| Formula | Space group | Case | Functional | Remark | Result |
|---|---|---|---|---|---|
| AlMg₂Zn₂ (100) | P4/mbm, No. 127 | slab thickness = 9.9 Å | PET-OMAD-S (machine-learned potential) | - | surface energy σ 0.97 J m⁻² |
| MgPd₅PtSc | I2₁2₁2₁, No. 24 | - | r²SCAN+SOC | doubtful: it includes the strain energy of another functional's geometry | alloy formation enthalpy from the P4/mmm parent compounds MgScPd₆ and MgScPt₆ -2.649 meV atom⁻¹ |
| BiIn₄Sb₃ | I4mm, No. 107 | - | HSE06 | doubtful: it includes the strain energy of another functional's geometry | alloy formation enthalpy from the P4/nmm parent compounds InBi and InSb 2.654 meV atom⁻¹ |
| MgV₂O₆ (magnesium metavanadate) | C2/m, No. 12 | point defect Se_O (5-fold site), 1 in every 36 substituted | HSE06 | doubtful: it includes the strain energy of another functional's geometry | substitutional energy 4.05 eV |
| Pt2NiCu9 | P-3m1 | (0001) surface, 18.8 Å film | EV93 | - | work function φ 4.31 eV |
| zinc-blende boron arsenide | - | point defect Cl_As, 1 in every 27 substituted | r²SCAN | - | substitutional energy 4.40 eV |
| Ag₂Cu₃In | Cm, No. 8 | - | r²SCAN | doubtful: it relaxed to a cell whose proportions differ from the given one's by over 8% | minimum optical phonon frequency ω_min at the Γ point (imaginary modes negative) 50.26 cm-1 |
| TiNbMnRu | F-43m | (110) surface, 8.6 Å film | HISS | - | calculated band gap 0.00 eV |